Simulation summary

bromellite (BeO), La-on-Be substitution (La_Be), charge +1 / DFT (r2SCAN) / on-site spring constant k_min of lanthanum in the most compliant direction 25.6 eV/Å² / La self-force constant in the principal direction of intermediate stiffness 25.6 eV/Å² / maximum principal value of the onsite force-constant tensor Φ_ii of the lanthanum atom 31.1 eV/Å²
zinc-blende BP in F-43m, La on B's site, charge +1, 1 unpaired electron, La relaxed off the site / hybrid DFT (HSE06) (remark: rough, as its electronic state depends on the k-points) / on-site spring constant k_min of lanthanum in the most compliant direction 7.9 eV/Å² / La self-force constant in the principal direction of intermediate stiffness 18.1 eV/Å² / maximum principal value of the onsite force-constant tensor Φ_ii of the lanthanum atom 24.0 eV/Å²